DFT results

| compound | symmetry | case | functional | remark | O 1s XPS chemical shift vs. the equivalent site in the defect-free crystal [eV] | O 1s core-level binding energy shift relative to the average over O sites in the perfect crystal [eV] |
|---|---|---|---|---|---|---|
| IGZO | P2/m | W replacing In, Ga and Zn ordered in rows, charge +3, on the In site with 6 O at 2.15 to 2.21 Å, atom: O with 1 W at 1.87 Å, 1 Zn at 2.15 Å and 2 In at 2.30 to 2.48 Å, 1.9 Å from the defect | PBEsol ΔSCF on r²SCAN geometries | such values missed their lab check | 1.46 | 1.22 |